DFT results

## GaAsP2, two-dimensional structure, uniaxially strained by -0.75% along a shortest lattice vector
DFT-PBE results
remark: doubtful
E_vac − E_CBM: 5.1 eV

## AgCuPtSn [F-43m]
MACE-MPA-0 (machine-learned potential) results
elastic modulus C11: 102.8 GPa
elastic modulus C12: 119.9 GPa
elastic modulus C44: 32.28 GPa

## AlB2Sb3 [P-6m2]
MACE-MPA-0 (machine-learned potential) results
remark: doubtful: it includes the strain energy of another functional's geometry
enthalpy of formation: 0.5 eV/atom

## Nb2W5 [C2/m]
DFT-PBE results
D(E) averaged from about 0.2 eV below to about 0.2 eV above EF: 0.422 states/eV per atom

## BeZn4S5 [I-4m2]
PET-OMAD-S (machine-learned potential) results
enthalpy of formation: -0.9 eV/atom

## Ta4NbCrC4 [C2/m]
DFT-PBE results
D(E) averaged from about 0.2 eV below to about 0.2 eV above EF: 0.422 states/eV per atom
spin polarisation in the vicinity of the Fermi level: 35.86 %
max. atomic spin moment ms: 1.665 μ_B

## ordered AlSe0.5S0.5 [P-3m1], lattice parameters set to Ga2SeS values
DFT (LDA) results
remark: without LO-TO splitting
ω_max(Γ): 479 1/cm

## TaMo [Cmmm], +2.25% biaxial strain in the (100) plane, other dimensions held
PET-OMat-S (machine-learned potential) results
E_strain: 24.85 meV/atom
⟨σ∥⟩ (tension positive): 9.977 GPa

## ordered In0.5Ga0.5Se0.75Te0.25 [P3m1], ε_biax = -1.6% in the (0001) plane
PBE0@PBE results
theoretical VBM–CBM gap: 1.9 eV

## Cr2CN [P-6m2], ε_biax = +2.4% in the (10-10) plane
PET-OMat-S (machine-learned potential) results
E_strain: 22.69 meV/atom
⟨σ∥⟩ (tension positive): 17.87 GPa

## elemental tin [Pm-3m]
DFT-PBE results
ρ_calc: 6.674 g cm⁻³
average nearest-neighbor distance: 3.091 angstrom
lattice parameter along the a axis: 3.091 angstrom
average distance from the Sn site to its 3 nearest neighbors: 3.091 angstrom
observed: Sn (white tin (β, body-centred tetragonal), I41/amd): density 7.3 g/cm³

## ordered CdS0.25Se0.25Te0.5 [P3m1]
MACE-MPA-0 (machine-learned potential) results
enthalpy of formation: -0.5 eV/atom